We ran GGA-PBEsol on Ga6N4PAs (space group P3m1) and found that its cell volume per atom is 14.3 Å^3/atom.